First-principles data

crystal & symmetry & case & theory & remark & result \\
\hline
cubic diamond (carbon) & - & vacancy-S pair ($\mathrm{V_{C}}$–$\mathrm{S_{C}}$), in its lowest form at each charge & HSE06 & - & (0/−1) level relative to the valence band maximum 3.70 eV; shift per unit pressure of the (0/-1) defect level measured from the valence band edge, E$_T$ − E$_V$ 11 meV/GPa; d[E$_C$ − ε(0/-1)]/dP -5 meV/GPa \\
4H-SiC & P63mc & N on C's site next to a vacancy of Si, on the hexagonal site of C and the quasi-cubic site of Si, net spin 1 μB at charge 0 and 2 μB at charge -1 & HSE06 & may be a broken-symmetry spin state & (0/−1) level relative to the valence band maximum 1.45 eV; (0/−1) level's depth below the conduction band minimum 1.69 eV \\
monoclinic HfO2 & P21/c & Nb on Hf's site next to Sr on Hf's site, in its lowest form at each charge & r²SCAN & the pair may not be bound; not checked against measurements & (−2/−3) level relative to the valence band maximum 4.29 eV; shift per unit pressure of the (-2/-3) defect level measured from the valence band edge, E$_T$ − E$_V$ 35 meV/GPa; d[E$_C$ − ε(-2/-3)]/dP -30 meV/GPa \\
substrate-free 1L 2H-WSe$_2$ with one Te adatom & - & - & r2SCAN+rVV10 & such values missed their lab check & (0/−1) level relative to the valence band maximum 1.87 eV; (0/−1) level's depth below the conduction band minimum -0.17 eV; Fermi-level position of the 0/-1 charge-state transition, with the vacuum level as zero -3.47 eV \\
interstitial Ag in amorphous Ga$_2$O$_3$ & - & mean over cells' lowest sites & r²SCAN & not checked against measurements; a learned potential made the glass & (+2/+1) level relative to the valence band maximum 0.34 eV \\
interstitial Al in amorphous GeSe & - & mean over cells' lowest sites & r2SCAN+rVV10 on r2SCAN geometries & not checked against measurements; a learned potential made the glass & (+3/+1) level relative to the valence band maximum 0.00 eV \\
wurtzite gallium mononitride & P6$_3$mc & vacancy-O pair ($\mathrm{V_{Ga}}$–$\mathrm{O_{N}}$), net spin 1 μB at charge +1 and 2 μB at charge 0 & DD-r2SCAN & the spin is unsure; may be a broken-symmetry spin state & (+1/0) level relative to the valence band maximum 1.16 eV; (+1/0) level's depth below the conduction band minimum 2.53 eV \\
Y$_3$Al$_5$O$_{12}$ garnet & - & Br atom occupying an O lattice site & r2SCAN with HSE06 band edges & a charge may not be stable; an unsure finite-size correction; the carriers may be the host's own; the host's gap may be too narrow; this method missed its lab check & (+5/+4) level relative to the valence band maximum 0.08 eV; (+5/+4) level's depth below the conduction band minimum 6.17 eV \\
zinc-blende cadmium(II) telluride & - & Pt interstitial defect & G0W0 from r2SCAN + r2SCAN+rVV10 relaxation energies & a lower state may be missing; spin-orbit coupling matters here, and is left out; less sure for a partly filled d or f shell; not converged with the cell's size; not checked against measurements & (+1/0) level relative to the valence band maximum 0.53 eV \\
c-elemental silicon & - & Sn-In pair ($\mathrm{Sn_{Si}}$–$\mathrm{In_{Si}}$), net spin 1 μB at charge 0 and 0 μB at charge -1 & HSE06 & the pair isn't bound at some charges & (0/−1) level relative to the valence band maximum 0.37 eV; (0/−1) level's depth below the conduction band minimum 0.77 eV \\
sapphire (aluminum(III) oxide) & - & vacancy-C pair ($\mathrm{V_{O}}$–$\mathrm{C_{O}}$), net spin 1 μB at charge -1 and 0 μB at charge -2, in a metastable form at charge -1 & HISS & this method missed its lab check & (−1/−2) level relative to the valence band maximum 5.57 eV; (−1/−2) level's depth below the conduction band minimum 3.88 eV \\
ordered Hf$_{0.5}$Zr$_{0.5}$O$_2$ & P2$_1$ & K atom occupying a Zr lattice site, an ordered alloy & HSE06 & a charge may not be stable; the host's gap may be too narrow & (−1/−2) level relative to the valence band maximum 1.47 eV; (−1/−2) level's depth below the conduction band minimum 4.27 eV; (−2/−3) level relative to the valence band maximum 1.51 eV; (−2/−3) level's depth below the conduction band minimum 4.22 eV \\
tetragonal strontium titanium trioxide & - & Mn atom occupying a Ti lattice site, net spin 3 μB at charge 0 and 4 μB at charge -1 & HSE06 & depends on the cell's size; may include a distortion of the host itself & (0/−1) level relative to the valence band maximum 2.11 eV; (0/−1) level's depth below the conduction band minimum 1.24 eV \\
monoclinic gallium sesquioxide & - & N-Ge pair ($\mathrm{N_{O}}$–$\mathrm{Ge_{Ga}}$), in its lowest form at each charge & DD-r2SCAN & its two charges lie on unlike sites or axes; not checked against measurements & (+1/0) level relative to the valence band maximum 2.61 eV; shift per unit pressure of the (+1/0) defect level measured from the valence band edge, E$_T$ − E$_V$ 0 meV/GPa; d[E$_C$ − ε(+1/0)]/dP 45 meV/GPa \\
α-quartz SiO2 & P3221 & C on O's site next to P on Si's site, net spin 1 μB at charge 0 and 0 μB at charge -1 & HISS & this method missed its lab check & (0/−1) level relative to the valence band maximum 5.92 eV; (0/−1) level's depth below the conduction band minimum 3.06 eV \\
orthorhombic tritantalum pentanitride & - & Sr atom occupying a Ta lattice site, on the 4c site with 6 N neighbours at a mean 2.08 Å & r2SCAN with HSE06 band edges & not converged with the cell's size & (+1/0) level relative to the valence band maximum 0.36 eV; (+1/0) level's depth below the conduction band minimum 1.91 eV \\
ordered GeSe$_{0.75}$S$_{0.25}$ & P$\bar{1}$ & Li interstitial defect, an ordered alloy & HSE06 + a hydrogenic model with r2SCAN's band mass & a lower state may be missing; this method missed its lab check & (+1/0) level relative to the valence band maximum 1.45 eV; (+1/0) level's depth below the conduction band minimum 0.01 eV \\
ordered Ga$_{0.125}$Al$_{0.875}$N & Cm & Ar interstitial defect, an ordered alloy & r2SCAN with HSE06 band edges & the carriers may be the host's own; a lower state may be missing; the guest may have taken a host atom's site; an unsure finite-size correction; a charge may not be stable; the host's gap may be too narrow & (+3/+2) level relative to the valence band maximum 0.91 eV; (+3/+2) level's depth below the conduction band minimum 4.32 eV \\
wurtzite aluminium nitride & P6$_3$mc & Zr-Zn pair ($\mathrm{Zr_{Al}}$–$\mathrm{Zn_{Al}}$), in its lowest form at each charge & HSE06 & its two charges lie on unlike sites or axes; not checked against measurements & (0/−1) level relative to the valence band maximum 5.03 eV; shift per unit pressure of the (0/-1) defect level measured from the valence band edge, E$_T$ − E$_V$ 8 meV/GPa; d[E$_C$ − ε(0/-1)]/dP 35 meV/GPa \\
ordered Ga$_{0.875}$Al$_{0.125}$As & F$\bar{4}$3m & Ru atom occupying a Ga lattice site, an ordered alloy, on the 4a site with 4 As neighbours at a mean 2.46 Å & G0W0 from r2SCAN + r2SCAN relaxation energies & spin-orbit coupling matters here, and is left out; less sure for a partly filled d or f shell; not converged with the cell's size; not checked against measurements & (+1/0) level relative to the valence band maximum 0.86 eV; (0/−1) level relative to the valence band maximum 1.42 eV \\
sinoite (disilicon dinitride oxide) & - & C-C pair ($\mathrm{C_{N}}$–$\mathrm{C_{N}}$), in its lowest form at each charge & DD-r2SCAN & not checked against measurements & (0/−1) level relative to the valence band maximum 3.52 eV; shift per unit pressure of the (0/-1) defect level measured from the valence band edge, E$_T$ − E$_V$ 15 meV/GPa; d[E$_C$ − ε(0/-1)]/dP 48 meV/GPa \\
ordered Mg$_{0.25}$Zn$_{0.75}$Se & P$\bar{4}$3m & Ta interstitial defect, an ordered alloy & DD-RSH-CAM & a lower state may be missing; spin-orbit coupling matters here, and is left out; less sure for a partly filled d or f shell; a charge may not be stable; an unsure finite-size correction; this method missed its lab check & (+5/+3) level relative to the valence band maximum 0.04 eV; (+5/+3) level's depth below the conduction band minimum 3.33 eV \\
zircon-type ZrSiO$_4$ & - & Ru atom occupying a Zr lattice site & r2SCAN with HSE06 band edges & less sure for a partly filled d or f shell; the host's gap may be too narrow & (+2/+1) level relative to the valence band maximum 0.74 eV; (+2/+1) level's depth below the conduction band minimum 5.71 eV; (+1/0) level relative to the valence band maximum 1.79 eV; (+1/0) level's depth below the conduction band minimum 4.66 eV; (0/−1) level relative to the valence band maximum 2.92 eV; (0/−1) level's depth below the conduction band minimum 3.52 eV \\
Mg3CdTe4 & P-43m & interstitial Ru, an ordered alloy & HSE06 & a lower state may be missing; spin-orbit coupling matters here, and is left out; less sure for a partly filled d or f shell; the host's gap may be too narrow; this method missed its lab check & (+2/+1) level relative to the valence band maximum 0.39 eV; (+2/+1) level's depth below the conduction band minimum 2.37 eV; (+1/0) level relative to the valence band maximum 1.59 eV; (+1/0) level's depth below the conduction band minimum 1.16 eV; (0/−1) level relative to the valence band maximum 2.57 eV; (0/−1) level's depth below the conduction band minimum 0.18 eV \\
freestanding 1T-SnSe$_2$ monolayer with one N adatom & - & - & rev-vdW-DF2 & depends on the cell's size; the same atoms are lower as another defect; such values missed their lab check & (0/−1) level relative to the valence band maximum 0.72 eV; (0/−1) level's depth below the conduction band minimum -0.01 eV; Fermi-level position of the 0/-1 charge-state transition, with the vacuum level as zero -5.45 eV \\
bixbyite diindium trioxide & Ia$\bar{3}$ & vacancy-Ga pair ($\mathrm{V_{In}}$–$\mathrm{Ga_{In}}$), on the In site with 6 O neighbours at a mean 2.19 Å and the In site with 6 O neighbours at a mean 2.19 Å, net spin 1 μB at charge -2 and 0 μB at charge -3, in a metastable form at charge -3 & HSE06 & one charge is never the lowest (negative U) & (−2/−3) level relative to the valence band maximum 2.14 eV; (−2/−3) level's depth below the conduction band minimum 0.47 eV \\
B1 magnesium monoxide & - & vacancy-Ga pair ($\mathrm{V_{O}}$–$\mathrm{Ga_{Mg}}$), in its lowest form at each charge & r²SCAN & not checked against measurements & (+1/0) level relative to the valence band maximum 4.69 eV; shift per unit pressure of the (+1/0) defect level measured from the valence band edge, E$_T$ − E$_V$ 34 meV/GPa; d[E$_C$ − ε(+1/0)]/dP 27 meV/GPa \\
Dy$_2$O$_3$ (dysprosium sesquioxide) & Ia$\bar{3}$ & Ag atom occupying a Dy lattice site, on the 8a site with 6 O neighbours at a mean 2.28 Å & r2SCAN with HSE06 band edges & less sure for a partly filled d or f shell; the host's gap may be too narrow & (−1/−2) level relative to the valence band maximum 2.61 eV; (−1/−2) level's depth below the conduction band minimum 2.84 eV \\
ordered AlSb$_{0.75}$As$_{0.25}$ & P$\bar{4}$3m & Na atom occupying an Al lattice site, an ordered alloy & G0W0 from r2SCAN + r2SCAN+rVV10 relaxation energies & spin-orbit coupling matters here, and is left out; not converged with the cell's size; not checked against measurements & (−1/−2) level relative to the valence band maximum 0.74 eV \\
monoclinic zirconium(IV) oxide & - & Cl atom occupying an O lattice site, on the O site with 3 Zr neighbours at a mean 2.09 Å, net spin 0 μB at charge +1 and 1 μB at charge 0 & DD-r2SCAN & - & (+1/0) level relative to the valence band maximum 5.31 eV; (+1/0) level's depth below the conduction band minimum 0.70 eV \\
cubic scandium sesquioxide & Ia$\bar{3}$ & Co interstitial defect & DD-RSH-CAM & a lower state may be missing; less sure for a partly filled d or f shell; the host's gap may be too wide; this method missed its lab check & (+3/+2) level relative to the valence band maximum 1.18 eV; (+3/+2) level's depth below the conduction band minimum 6.10 eV; (+2/+1) level relative to the valence band maximum 4.59 eV; (+2/+1) level's depth below the conduction band minimum 2.69 eV \\
ordered AlSb$_{0.5}$As$_{0.5}$ & P$\bar{4}$m2 & B atom occupying a Sb lattice site, an ordered alloy & HSE06 & not converged with the cell's size; spin-orbit coupling matters here, and is left out; may be too deep & (0/−1) level relative to the valence band maximum 0.00 eV; (0/−1) level's depth below the conduction band minimum 1.34 eV; (−1/−2) level relative to the valence band maximum 0.52 eV; (−1/−2) level's depth below the conduction band minimum 0.82 eV \\